compound	case	method	remark	log10 of the uptake rate on Mo(110) over that on AlN (250 °C)	log10 of the uptake rate on Mo(110) over that on AlN (400 °C)	log10 of the uptake rate on Mo(110) over that on AlN (550 °C)
bare Mo(110) surface against an AlN(0001) surface with mixed NH2/NH3 termination, three NH2 for every NH3 on the top Al atoms	initial uptake of MoO2Br2 with no inhibitor, at 10 Pa precursor	transition-state theory on rev-vdW-DF2//r²SCAN+rVV10 (no better than guessing on published processes)	this method missed its lab check on sticking probabilities; first steps on ideal surfaces, not a film's selectivity; this approach missed its lab check on selectivity; uptake on Mo(110) may be too high	4.9	4.9	4.9